First-principles data

La6RuBi2 (P-62m) / r²SCAN+rVV10 / formation energy -0.7 eV per atom
Zr3CuO (Cmcm) / r2SCAN / formation energy -1.3 eV per atom
RuOs (P-6m2) / r2SCAN / formation energy 0.0 eV per atom
Hf3Zn5 (Cmcm) / r2SCAN / formation energy -0.2 eV per atom
TaNbC2 (R-3m) / PBEsol / formation energy -0.7 eV per atom
YTiPt6 (P4/mmm) / r2SCAN / formation energy -1.0 eV per atom
Ru2Pt (P6_3/mmc) / r²SCAN+rVV10 / formation energy 0.0 eV per atom
U2Re (C2/m) / r2SCAN / formation energy 0.0 eV per atom